formula & space group & theory & result \\
\hline
MgSe$_{4}$V$_{2}$ & Cm, #8 & r2SCAN+rVV10 & mass density 5.20 g cm⁻³; signed distance to the hull of all other phases (positive above) 81 meV per atom; atomisation energy per atom 4.27 eV/atom; total density of states (TDOS) at E$_{F}$ 0.44 per eV per atom \\
CCs$_{4}$I$_{3}$N & Cm, #8 & DFT-r2SCAN & mass density 4.19 g cm⁻³; atomisation energy per atom 3.41 eV/atom \\